DFT results

GePb$_{5}$C$_{5}$Sn [Pmm2, orthorhombic] was studied in SevenNet-l3i5 (machine-learned potential), where its B$_{0}$ equals 66 GPa.
LaInSeTe [R3m] was studied in BLYP, where its B$_{0}$ equals 18 GPa.
PdCo$_{6}$Sn$_{4}$ [P3m1, trigonal] was studied in PET-OMat-S (machine-learned potential), where its B$_{0}$ equals 105 GPa.
Within DFT (PBEsol), PbBi$_{2}$HfO$_{6}$ [R3, rhombohedral] (remark: doubtful: the cell is unstable against strain in DFT) is found to have a B$_{0}$ of 88 GPa.